wurtzite ZnO (P63mc), Na on Zn's site next to a vacancy of O, net spin 0 μB at charge +1 and 1 μB at charge 0 by HISS (remark: one charge is never the lowest (negative U); such barriers missed their lab check, and real ones can be far lower) => classical capture barrier from the configuration-coordinate curves (hole capture at charge 0) 0.54 eV
rutile TiO2 (P42/mnm), Tc on Ti's site, net spin 1 μB at charge +2 and 2 μB at charge +1 by HSE (remark: depends on the cell's size; the host also self-traps holes; such barriers missed their lab check, and real ones can be far lower) => classical capture barrier from the configuration-coordinate curves (hole capture at charge +1) 0.09 eV, Marcus capture barrier (hole capture at charge +1) 0.07 eV